formula, system, functional, remark, result
reaction in water of the HF2⁻ anion with the silicon nitride model compound Si(NH2)2(OH)-NH2 to break the Si–N bond, "3 additional explicit H₂O, etchant at 1 mol L⁻¹, alternative pathway (associative) rather than the lowest found", PBE0-D3(BJ)/SMD//B3LYP-D4, this method missed its lab check; ωB97M-V's Si-N barriers are far below those from measured etch rates, Gibbs energy barrier at 25 °C (largest rise from the reactants or any minimum reached first) 35.6 kJ/mol
aqueous cleavage of the Si-H bond of Si(OSiH3)3-H (a cluster model of silicon's native oxide) by water (helped by NH3), "plus 3 explicit H2O, etchant conc. 1 M, proceeding associatively", PBE0-D3(BJ)/SMD//B3LYP-D4, this method missed its lab check, "Gibbs energy barrier at 25 °C (largest rise from the reactants or any minimum reached first) 73.6 kJ/mol; log10 of the Eyring rate per bond in s⁻¹ (25 °C, 1 mol/L of etchant) -0.1"
aqueous-phase reaction of HF with GeH(GeH3)2–OH (germanium cluster model) that breaks the Ge–O bond, "plus 3 explicit H2O, etchant conc. 1 M, proceeding associatively", ωB97M-V/C-PCM//B3LYP-D4, this method missed its lab check, "Gibbs energy barrier at 25 °C (largest rise from the reactants or any minimum reached first) 71.0 kJ/mol; log10 of the Eyring rate per bond in s⁻¹ (25 °C, 1 mol/L of etchant) 0.4"
Si–Ge bond cleavage in SiH3-GeH3 (a cluster model of SiGe) by HF in aqueous solution, "3 additional explicit H₂O, etchant at 1 mol L⁻¹, alternative pathway (associative) rather than the lowest found", LC-ωPBE-D3(BJ)/SMD//B3LYP-D4, "this method missed its lab check; rough, as a constrained structure stands in for a saddle; ωB97M-V's barriers for Ge and SiGe are far above those from measured etch rates", Gibbs energy barrier at 25 °C (largest rise from the reactants or any minimum reached first) 107.8 kJ/mol